Simulation summary

| Compound | Case | Theory | Bader charge of Cu (ground state) [e] | Bader charge of Cu (with the core hole, counting its charge) [e] |
|---|---|---|---|---|
| clean (111) surface of copper | surface Cu atom (bonded to 9 Cu, and to Cl and Al of the adsorbate; 0.1 Å above the adsorbate-free surface's top heavy atom) beside intact adsorbed AlMe2Cl, coverage 1.14 per nm² | r²SCAN on r²SCAN+rVV10 geometries | 0.08 | 0.59 |